According to AM05, Mo2GaC MAX phase in P63/mmc has a mean density of states in a window of roughly ±0.4 eV centred on E_F of 0.592 states/eV per atom.